We ran diffusion Monte Carlo on InBr3 (space group C2/m) (after r2SCAN+rVV10 structural relaxation) and found that its cohesive energy is 2.67 eV per atom. As measured, it has a cohesive energy of 2.59 eV per atom (heats of formation).

When TaCl3 (space group C2/m) is calculated with DFT-PBE, the ΔH_f is -1.21 eV per atom. As measured, TaCl3 (phase not stated) has a formation enthalpy of -540 kJ/mol.

When AgPd(IO3)3 (space group P-1) is calculated with r²SCAN0, the ΔH_f is -0.25 eV per atom.

When C15 ZrCo2 (space group Fd-3m) is calculated with DFT-PBE, the magnetic moment per atom is 0.00 μB/atom.